Relaxed structures from a DFT study of the In vacancy at the In core of the 30° Shockley partial in InP (F-43m)

They can include metastable forms and reference structures, such as a clean host or a free molecule. Learned potentials proposed many of the starting structures, and made any amorphous part.

The defect in the dipole's cell (In287P288, net moment 1 μB), relaxed in r2SCAN:
575
Lattice="22.3452 -20.4671 0.9988 21.172 20.4671 -0.9253 0 0 16.707" pbc="T T T"
P 13.004 9.816 -0.425
In 29.911 10.636 -0.326
In 15.423 10.691 -0.311
P 15.441 13.264 -0.319
P 17.892 6.393 -0.234
P 25.137 6.376 -0.191
In 20.312 7.23 -0.194
In 27.54 7.227 -0.239
P 20.285 9.784 -0.212
P 27.512 9.781 -0.248
In 22.698 10.631 -0.202
P 22.701 13.186 -0.164
In 25.106 14.038 -0.193
In 17.88 14.066 -0.195
In 25.206 3.822 -0.127
P 17.956 16.622 -0.103
P 25.132 16.593 -0.11
In 20.379 17.481 -0.066
In 15.861 0.444 0.035
In 22.942 0.412 0.025
P 13.524 -0.481 0.142
In 28.032 -2.966 0.212
P 33 -3.696 0.342
In 13.553 -3.038 0.298
In 11.182 -6.574 0.493
In 32.958 -6.283 0.455
P 11.232 -4.057 0.5
P 8.742 -7.289 0.629
In 6.349 -3.009 0.746
In 35.444 -2.87 0.792
P 6.391 -0.443 0.88
In 4.055 0.47 1.003
P 42.919 -0.427 1.092
In 40.506 0.431 1.137
P 35.625 -0.344 1.186
P 4.403 3.006 1.254
In 6.854 3.839 1.309
P 6.919 6.397 1.419
P 9.976 -0.64 1.64
In 35.921 3.903 1.554
P 35.965 6.45 1.584
In 9.357 7.219 1.61
In 11.792 10.695 1.647
P 11.889 2.925 1.716
P 33.524 3.114 1.724
In 31.161 7.248 1.706
P 31.14 9.8 1.734
In 14.298 3.836 1.839
P 14.239 6.395 1.752
P 28.762 6.389 1.838
In 16.66 7.253 1.833
P 16.64 9.816 1.79
In 26.313 10.628 1.848
P 19.182 2.974 1.95
In 28.814 3.834 1.915
P 21.524 6.375 1.901
In 23.935 7.224 1.9
P 23.905 9.779 1.884
In 19.067 10.646 1.866
P 19.083 13.204 1.898
P 26.309 13.184 1.88
In 21.499 14.054 1.927
P 31.278 -0.439 1.984
P 26.423 2.969 1.961
In 21.595 3.821 1.97
P 21.559 16.611 2.021
In 23.97 17.474 2.001
P 24.198 -0.439 2.102
In 12.245 0.413 2.144
In 19.354 0.425 2.135
In 26.604 0.417 2.063
P 16.951 -0.429 2.185
P 19.509 -17.48 2.308
In 21.919 -16.623 2.257
P 21.999 -14.062 2.341
In 24.415 -13.21 2.344
In 22.004 -6.391 2.336
P 21.942 -3.834 2.257
P 29.244 -3.83 2.341
In 17.107 -2.984 2.3
In 24.359 -2.991 2.259
In 33.543 0.634 2.329
In 17.201 -13.196 2.412
P 17.205 -10.64 2.436
P 24.446 -10.65 2.372
In 19.614 -9.794 2.381
In 26.867 -9.803 2.413
P 19.591 -7.237 2.36
P 26.863 -7.242 2.377
In 29.285 -6.388 2.447
P 14.713 -3.855 2.412
In 31.664 -2.944 2.372
P 31.726 -10.671 2.549
In 14.758 -6.414 2.454
In 9.969 -3.108 2.484
In 12.381 -9.835 2.578
P 12.362 -7.283 2.616
P 34.162 -7.195 2.574
In 7.54 -6.443 2.728
In 36.598 -6.369 2.789
P 7.566 -3.89 2.783
In 7.821 0.43 2.81
P 36.652 -3.809 2.875
In 39.102 -2.998 3
P 2.949 -0.433 3.103
P 39.353 -0.451 3.234
In 0.55 0.435 3.16
In 36.963 0.383 3.315
P 8.129 2.932 3.381
P 37.088 2.961 3.601
In 10.587 3.731 3.743
P 10.579 6.316 3.721
In 34.778 7.267 3.695
In 32.379 3.976 3.84
P 32.35 6.503 3.816
In 12.995 7.225 3.824
P 13 9.799 3.756
In 29.94 10.63 3.842
P 17.88 6.381 3.932
In 27.561 7.236 3.932
P 27.529 9.79 3.926
In 15.426 10.653 3.879
P 15.447 13.216 3.894
P 15.52 2.972 3.964
P 30.033 2.968 3.98
In 17.946 3.823 4.016
In 25.22 3.819 4.047
P 25.156 6.376 3.983
In 20.301 7.227 3.977
P 20.282 9.784 3.953
In 22.696 10.638 3.969
P 22.714 13.197 4.002
In 17.876 14.05 3.993
In 25.122 14.056 3.977
In 30.132 0.391 4.123
P 22.818 2.968 4.064
P 17.935 16.606 4.099
P 25.192 16.618 4.057
In 20.355 17.468 4.122
P 27.744 -0.453 4.198
P 20.601 -0.435 4.207
In 15.661 0.426 4.234
In 23.002 0.417 4.191
P 23.114 -17.474 4.346
In 25.537 -16.614 4.347
In 20.73 -2.989 4.342
In 18.308 -16.632 4.413
P 25.621 -14.056 4.438
In 20.794 -13.212 4.438
P 23.211 -7.243 4.434
P 18.327 -3.84 4.381
P 25.57 -3.846 4.371
In 27.991 -2.997 4.407
P 13.222 -0.439 4.37
P 18.386 -14.068 4.488
In 28.047 -13.208 4.5
P 20.813 -10.651 4.468
P 28.089 -10.645 4.513
In 16.007 -9.805 4.538
In 23.227 -9.802 4.458
P 15.982 -7.252 4.526
In 18.385 -6.396 4.453
In 25.631 -6.403 4.456
P 32.988 -3.72 4.525
In 13.48 -2.992 4.48
P 13.606 -10.658 4.64
In 30.517 -9.792 4.62
P 30.534 -7.218 4.555
In 32.954 -6.305 4.64
In 11.122 -6.375 4.681
P 11.064 -3.781 4.695
P 8.742 -7.279 4.803
In 6.436 -2.999 4.91
In 35.458 -2.956 4.989
P 6.724 -0.437 5.002
In 4.272 0.428 5.141
In 33.606 0.631 5.139
P 42.854 -0.44 5.299
In 40.456 0.424 5.388
P 4.432 2.983 5.42
P 35.856 -0.467 5.495
In 6.872 3.817 5.467
P 6.925 6.38 5.585
In 35.951 3.876 5.72
P 35.98 6.427 5.766
In 9.357 7.209 5.781
In 11.791 10.681 5.827
P 11.835 2.887 5.924
P 33.564 3.077 5.896
P 14.223 6.364 5.936
In 31.155 7.268 5.935
P 31.138 9.815 5.932
In 14.267 3.799 6.027
P 28.762 6.386 6.017
In 16.653 7.217 6.01
P 16.648 9.775 5.968
In 19.069 10.626 6.04
In 26.307 10.625 6.016
P 19.183 2.977 6.119
P 26.426 2.966 6.141
In 21.594 3.822 6.137
In 28.822 3.828 6.05
P 21.521 6.377 6.07
In 23.932 7.223 6.063
P 23.9 9.779 6.053
P 19.098 13.183 6.068
P 26.299 13.178 6.057
In 21.509 14.047 6.097
P 31.479 -0.384 6.201
P 21.581 16.605 6.181
In 23.986 17.481 6.155
P 16.972 -0.438 6.28
P 24.179 -0.443 6.309
In 19.367 0.426 6.263
In 26.579 0.413 6.292
In 21.906 -16.623 6.444
P 21.932 -3.839 6.447
In 24.346 -2.995 6.447
P 19.494 -17.485 6.499
P 21.992 -14.063 6.523
In 24.406 -13.204 6.525
P 24.443 -10.645 6.55
P 19.586 -7.24 6.547
In 21.998 -6.395 6.521
P 14.715 -3.864 6.54
P 29.26 -3.818 6.518
In 17.107 -2.992 6.456
In 17.209 -13.201 6.594
P 17.206 -10.645 6.624
In 19.613 -9.798 6.564
In 26.865 -9.799 6.594
P 26.866 -7.238 6.556
In 14.763 -6.421 6.615
In 29.29 -6.381 6.625
In 31.684 -2.916 6.561
In 12.101 0.402 6.565
P 31.725 -10.683 6.727
In 12.384 -9.843 6.728
P 12.366 -7.292 6.712
P 34.157 -7.213 6.759
In 7.532 -6.46 6.908
In 9.93 -3.108 6.921
In 36.593 -6.395 6.992
P 7.532 -3.911 6.999
P 36.631 -3.839 7.097
In 39.072 -2.999 7.199
P 2.984 -0.423 7.197
In 7.677 0.446 7.233
In 0.578 0.432 7.293
P 39.268 -0.449 7.482
P 8.084 2.966 7.582
P 9.93 -0.632 7.743
In 36.866 0.434 7.687
P 37.079 2.988 7.817
In 10.555 3.748 7.94
P 10.569 6.327 7.903
In 34.78 7.235 7.884
P 13.001 9.795 7.936
In 32.387 3.841 8.016
P 32.371 6.405 8
In 12.99 7.224 8.003
In 29.911 10.633 8.023
P 15.55 2.977 8.138
P 17.888 6.391 8.116
In 27.538 7.228 8.099
P 20.281 9.783 8.135
P 27.51 9.782 8.099
In 15.438 10.62 8.052
In 22.694 10.63 8.145
P 15.479 13.173 8.059
P 22.801 2.965 8.238
P 30.003 2.998 8.159
In 17.963 3.839 8.191
In 25.203 3.821 8.213
P 25.135 6.376 8.156
In 20.308 7.229 8.154
P 22.7 13.186 8.183
In 17.898 14.033 8.161
In 25.105 14.038 8.155
P 17.991 16.586 8.241
P 25.132 16.593 8.238
In 30.255 0.462 8.272
In 20.4 17.471 8.287
P 20.539 -0.435 8.39
P 27.847 -0.43 8.37
In 15.859 0.442 8.385
In 22.944 0.412 8.373
P 23.119 -17.478 8.519
In 25.543 -16.618 8.509
P 25.584 -3.836 8.548
In 20.706 -2.988 8.523
P 13.522 -0.482 8.495
In 18.313 -16.641 8.615
P 25.621 -14.06 8.607
In 20.792 -13.216 8.623
P 20.817 -10.655 8.648
In 23.23 -9.802 8.639
P 23.219 -7.242 8.613
In 18.366 -6.398 8.634
In 25.638 -6.395 8.634
P 18.299 -3.839 8.562
In 28.006 -2.982 8.58
P 18.387 -14.077 8.674
In 28.05 -13.223 8.669
P 28.086 -10.657 8.689
In 15.988 -9.813 8.721
P 15.959 -7.253 8.71
P 30.526 -7.228 8.733
P 32.959 -3.739 8.716
In 13.552 -3.039 8.651
P 13.583 -10.667 8.824
In 30.513 -9.8 8.797
In 11.18 -6.574 8.847
In 32.946 -6.317 8.821
P 11.23 -4.057 8.854
P 8.741 -7.291 8.98
In 6.35 -3.01 9.095
In 35.407 -2.944 9.193
P 6.39 -0.445 9.23
In 4.055 0.469 9.35
P 42.92 -0.437 9.469
In 40.501 0.403 9.561
P 4.402 3.004 9.606
In 6.853 3.837 9.662
P 35.63 -0.44 9.779
P 6.917 6.395 9.776
P 9.974 -0.64 9.988
In 35.965 3.787 9.992
P 35.978 6.36 9.957
In 9.355 7.215 9.967
In 11.791 10.688 10.006
P 11.888 2.923 10.071
P 14.239 6.389 10.11
In 31.146 7.268 10.071
P 31.133 9.816 10.095
P 33.539 3.067 10.151
In 14.298 3.831 10.194
In 28.784 3.853 10.231
P 28.749 6.404 10.185
In 16.665 7.236 10.197
In 23.928 7.226 10.244
P 16.649 9.793 10.166
P 23.9 9.782 10.233
In 19.072 10.633 10.224
In 26.307 10.631 10.195
P 26.305 13.186 10.23
P 19.176 2.975 10.302
P 26.403 2.969 10.307
In 21.589 3.822 10.317
P 21.518 6.377 10.251
P 19.095 13.189 10.26
In 21.508 14.045 10.282
P 31.343 -0.432 10.442
In 26.582 0.416 10.421
P 21.572 16.601 10.376
In 23.979 17.47 10.355
P 16.947 -0.43 10.537
P 24.182 -0.443 10.46
In 12.243 0.411 10.497
In 19.348 0.426 10.484
In 21.908 -16.633 10.626
P 21.935 -3.841 10.616
In 24.349 -2.995 10.621
P 19.499 -17.506 10.691
P 21.992 -14.073 10.704
In 24.408 -13.215 10.703
P 24.442 -10.654 10.729
In 19.607 -9.809 10.739
P 19.586 -7.25 10.717
P 26.862 -7.242 10.734
In 21.997 -6.399 10.694
P 29.243 -3.827 10.699
In 17.105 -2.984 10.654
In 17.196 -13.227 10.779
P 17.2 -10.667 10.796
In 26.864 -9.803 10.769
In 14.755 -6.413 10.809
In 29.286 -6.386 10.803
P 14.711 -3.854 10.767
In 9.965 -3.105 10.836
In 31.669 -2.957 10.77
P 31.725 -10.675 10.908
In 12.378 -9.833 10.931
P 34.168 -7.205 10.934
In 33.573 0.64 10.931
P 12.36 -7.281 10.971
In 7.535 -6.44 11.076
In 36.619 -6.429 11.139
P 7.562 -3.888 11.135
P 36.712 -3.902 11.192
In 7.821 0.431 11.161
In 39.141 -3.039 11.338
P 2.97 -0.437 11.458
In 0.576 0.431 11.517
P 39.318 -0.494 11.638
P 8.131 2.933 11.733
P 37.065 2.721 12.032
In 34.775 7.25 12.029
In 36.828 -0.015 12.123
In 10.589 3.732 12.098
P 10.582 6.318 12.077
P 13.005 9.801 12.113
In 32.318 3.984 12.175
P 32.34 6.503 12.176
In 12.998 7.227 12.18
In 29.927 10.648 12.194
In 15.43 10.652 12.248
P 15.522 2.972 12.32
P 29.972 3.015 12.318
P 17.883 6.379 12.299
P 25.143 6.382 12.332
In 20.303 7.224 12.336
In 27.543 7.246 12.278
P 20.285 9.781 12.316
P 27.52 9.799 12.277
In 22.698 10.636 12.326
P 15.459 13.214 12.264
In 25.124 14.054 12.334
P 22.805 2.969 12.414
In 17.948 3.821 12.376
In 25.203 3.827 12.391
P 22.716 13.195 12.363
In 17.887 14.042 12.353
P 25.193 16.615 12.417
In 22.979 0.418 12.539
In 30.085 0.46 12.455
P 17.952 16.592 12.462
In 20.367 17.457 12.475
P 20.584 -0.44 12.558
P 27.729 -0.445 12.557
In 15.66 0.426 12.589
P 23.126 -17.477 12.703
In 25.545 -16.609 12.701
P 18.321 -3.847 12.735
P 25.578 -3.842 12.729
In 20.723 -2.993 12.699
P 13.22 -0.437 12.724
In 18.256 -16.722 12.805
P 25.629 -14.049 12.793
In 20.767 -13.243 12.8
P 20.803 -10.675 12.825
In 23.219 -9.811 12.815
P 23.212 -7.249 12.79
In 18.38 -6.403 12.807
In 25.634 -6.4 12.813
P 33.103 -3.633 12.846
In 13.478 -2.989 12.833
In 28 -2.987 12.764
P 18.36 -14.136 12.851
In 28.054 -13.194 12.855
P 28.102 -10.627 12.867
In 16.001 -9.815 12.89
P 15.977 -7.261 12.879
P 30.569 -7.178 12.904
P 13.601 -10.674 12.987
In 30.53 -9.759 12.974
In 11.117 -6.367 13.032
In 32.994 -6.231 12.987
P 11.061 -3.774 13.047
In 35.603 -2.6 13.142
P 8.735 -7.264 13.156
In 6.436 -2.999 13.266
P 6.736 -0.438 13.356
In 4.288 0.43 13.494
P 42.892 -0.453 13.652
In 40.496 0.392 13.735
P 4.443 2.986 13.772
In 6.881 3.825 13.819
P 33.6 0.694 13.857
P 6.935 6.39 13.937
In 35.916 3.802 14.046
P 35.929 6.368 14.103
In 9.365 7.227 14.132
P 33.475 2.902 14.178
In 11.802 10.715 14.174
P 11.838 2.89 14.279
P 14.227 6.368 14.291
In 31.132 7.292 14.277
P 16.648 9.788 14.34
P 31.129 9.833 14.279
P 31.594 -0.188 14.445
In 14.27 3.802 14.383
In 28.778 3.857 14.403
P 21.523 6.376 14.429
P 28.742 6.409 14.366
In 16.654 7.227 14.374
In 23.932 7.224 14.423
P 23.901 9.779 14.412
In 19.072 10.63 14.402
In 26.307 10.625 14.376
P 19.098 13.185 14.438
P 26.3 13.178 14.415
P 19.185 2.975 14.477
P 26.396 2.974 14.489
In 21.596 3.822 14.496
In 21.51 14.046 14.458
P 21.578 16.603 14.546
In 23.984 17.479 14.514
P 16.969 -0.438 14.635
In 19.364 0.425 14.62
In 26.535 0.422 14.631
P 24.15 -0.447 14.655
In 21.916 -16.618 14.795
P 21.93 -3.845 14.8
In 17.105 -2.992 14.81
In 24.344 -2.998 14.801
P 19.519 -17.508 14.862
P 22.001 -14.058 14.877
In 17.17 -13.241 14.938
In 24.415 -13.19 14.877
P 24.46 -10.628 14.902
In 19.597 -9.816 14.915
In 26.884 -9.768 14.945
P 19.58 -7.254 14.899
P 26.905 -7.198 14.906
In 21.992 -6.403 14.873
P 14.713 -3.863 14.892
P 29.351 -3.725 14.859
In 31.807 -2.804 14.866
In 12.102 0.404 14.921
P 17.188 -10.676 14.973
In 14.761 -6.419 14.965
In 29.336 -6.313 14.967
P 31.737 -10.661 15.077
In 12.377 -9.836 15.067
P 12.363 -7.286 15.059
P 34.171 -7.171 15.101
In 7.53 -6.456 15.266
In 36.579 -6.262 15.29
P 36.611 -3.675 15.341
In 9.929 -3.105 15.277
P 7.531 -3.907 15.357
In 39.076 -2.955 15.536
P 3.004 -0.425 15.551
In 0.605 0.436 15.64
In 7.679 0.449 15.59
In 36.754 0.509 15.687
P 39.215 -0.406 15.782
P 8.087 2.971 15.936
P 9.931 -0.63 16.103
P 37.078 3.036 16.157
In 34.76 7.258 16.207
In 10.558 3.756 16.293
In 32.362 3.831 16.331
P 10.574 6.337 16.253
P 32.363 6.395 16.306
In 12.995 7.24 16.353
P 15.552 2.978 16.493
P 29.972 3.024 16.495
In 17.965 3.841 16.549
In 30.225 0.495 16.571
P 22.805 2.965 16.598
P 20.538 -0.436 16.745
P 27.83 -0.419 16.676
P 23.136 -17.474 16.867
In 18.312 -16.616 16.942
In 25.556 -16.611 16.86
P 18.299 -3.839 16.913
P 25.606 -3.826 16.893
In 20.706 -2.989 16.875
P 18.388 -14.057 17.017
P 25.632 -14.052 16.956
In 20.795 -13.203 16.969
In 28.059 -13.211 17.019
P 20.822 -10.644 16.998
P 28.097 -10.642 17.039
In 23.237 -9.793 16.988
P 23.229 -7.234 16.962
In 18.365 -6.398 16.983
In 25.65 -6.384 16.981
In 15.985 -9.811 17.065
In 30.522 -9.779 17.144
P 15.958 -7.251 17.058
P 30.541 -7.201 17.081
P 13.574 -10.65 17.161
